First-principles data

r²SCAN predicts that MnScHf3N5 in Cm has a bulk modulus K of 243 GPa.
r2SCAN+rVV10 gives KTmZrSe4 in P2/c, #13 a bulk modulus K of 30 GPa.